Calculated properties

compound, symmetry, method, remark, ΔEf [eV per atom]
SnC, Imm2, r2SCAN, doubtful: it includes the strain energy of another functional's geometry, 1.04